DFT results

| crystal | system | functional | remark | core-level Cl 2p3/2 binding-energy shift (relative to Cl bonded to Al in gaseous AlMeCl2) [eV] |
|---|---|---|---|---|
| amorphous HfO2 surface at a coverage of 6.7 OH per nm² | Cl atom (bonded to Al; accepting an H bond from O) of intact adsorbed AlMeCl2, adsorbed at a surface density of 0.84 × 10¹⁴ per cm² | HSE06 ΔSCF on r2SCAN+rVV10 geometries | not checked against measurements; one small patch, and a learned potential made the glass; partly dissociated, with a bond stretched by over 18% | -2.89 |